First-principles data

r2SCAN+rVV10 run on Pd4SnSb12 (Im-3) finished: number of 5s electrons per antimony atom in filled states = 1.8, centroid of the occupied Sb 5s PDOS (EF = 0) = -9.52 eV, number of 5p electrons per antimony atom in filled states = 3.2, centroid of the occupied Sb 5p PDOS (EF = 0) = -3.51 eV
r2SCAN+rVV10 run on C6H11Cl13N2Zn6 (C2) finished: number of 2p electrons per nitrogen atom in filled states = 3.1, nitrogen 2p band centre (filled states only, valence band top at zero) = -5.54 eV, number of 1s electrons per hydrogen atom in filled states = 0.7, hydrogen 1s band centre (filled states only, valence band top at zero) = -5.05 eV, number of 3d electrons per zinc atom in filled states = 10, zinc 3d band centre (filled states only, valence band top at zero) = -5.44 eV
DFT-r2SCAN run on WPt9Zn2 (P4/mmm) finished: number of 5d electrons per tungsten atom in filled states = 4.8, centroid of the occupied W 5d PDOS (EF = 0) = -4.11 eV, number of 5d electrons per platinum atom in filled states = 9.0, centroid of the occupied Pt 5d PDOS (EF = 0) = -3.64 eV, number of 3d electrons per zinc atom in filled states = 10, centroid of the occupied Zn 3d PDOS (EF = 0) = -7.10 eV
r2SCAN+U run on Er2Mn2O7 (Fd-3m) finished: number of 5d electrons per erbium atom in filled states = 1.1, erbium 5d band centre (filled states only, valence band top at zero) = -2.99 eV, number of 3d electrons per manganese atom in filled states = 4.7, manganese 3d band centre (filled states only, valence band top at zero) = -3.62 eV, number of 2p electrons per oxygen atom in filled states = 4.9, oxygen 2p band centre (filled states only, valence band top at zero) = -2.40 eV
DFT-r2SCAN run on TaNb2W (Fm-3m) finished: number of 5d electrons per tantalum atom in filled states = 4.0, centroid of the occupied Ta 5d PDOS (EF = 0) = -1.73 eV, number of 4d electrons per niobium atom in filled states = 4.3, centroid of the occupied Nb 4d PDOS (EF = 0) = -1.89 eV, number of 5d electrons per tungsten atom in filled states = 4.9, centroid of the occupied W 5d PDOS (EF = 0) = -1.90 eV
DFT-r2SCAN run on Sc2Cu4As5 (I4/mmm) finished: number of 4p electrons per arsenic atom in filled states = 3.9, centroid of the occupied As 4p PDOS (EF = 0) = -3.65 eV
r2SCAN+rVV10 run on C12H18ClNO2 (P2_1) finished: number of 2p electrons per nitrogen atom in filled states = 3.9, nitrogen 2p band centre (filled states only, valence band top at zero) = -7.34 eV, number of 3p electrons per chlorine atom in filled states = 5.7, chlorine 3p band centre (filled states only, valence band top at zero) = -0.64 eV
r2SCAN+rVV10 run on ordered Rb0.25Li0.75HgBr3 (R32) finished: number of 4p electrons per rubidium atom in filled states = 6.0, rubidium 4p band centre (filled states only, valence band top at zero) = -9.64 eV, number of 5d electrons per mercury atom in filled states = 10, mercury 5d band centre (filled states only, valence band top at zero) = -5.84 eV, number of 4p electrons per bromine atom in filled states = 5.6, bromine 4p band centre (filled states only, valence band top at zero) = -1.48 eV